{"formula": "tetragonal Sr2HfTiO6 (strontium hafnium titanium oxide)", "sg": "I4/m", "xc": "PBE", "mean electron effective mass [electron masses]": 0.77}